- monoclinic zirconia [P21/c], fluorine–strontium defect pair (F_{O}–Sr_{Zr}), charge 0, spin 1/2, on the O site with 3 Zr at a mean 2.09 Å, about C1 symmetry, nucleus: Zr with 7 O at 2.04 to 2.31 Å, 3.94 Å from the atom with the most spin: PBEsol on HSE06 geometries (remark: this charge is never the stable one; the isotropic part is numerically unsure by about 3 MHz; the isotropic part lacks core polarization) isotropic ⁹¹Zr hyperfine coupling a -5.61 MHz
- HfZrO4 [Pc], Al on Hf's site next to W on Hf's site, polar orthorhombic phase, Hf and Zr in alternate (001) planes, charge -1, spin 1, about C1 symmetry, nucleus: Zr with 7 O at 2.02 to 2.34 Å, 3.41 Å from the atom with the most spin: HSE06 hybrid DFT (remark: hardly checked against measurements for such a metal; the isotropic part is numerically unsure by about 3 MHz; the isotropic part lacks core polarization) isotropic ⁹¹Zr hyperfine coupling a -5.30 MHz